r2SCAN+U gives Ca6MnAl(BO3)6 (P-1) a phonon mean free path at 50% cumulative lattice thermal conductivity at 300 K (BTE, r2SCAN+U) of 6.6 nm and a four-phonon contribution to the total scattering rate of heat-carrying phonons at 300 K (BTE, r2SCAN+U) of 16.9 %.
r2SCAN+rVV10 predicts that the (100) surface of AgSn4Se5 (I4/m) has a surface energy γ of 0.40 J m⁻².